Calculated properties

| compound | symmetry | method | DOS within ~0.4 eV of E_F [states/eV per atom] |
|---|---|---|---|
| Al3GaN2As2 | Amm2 | PBEsol | 0.183 |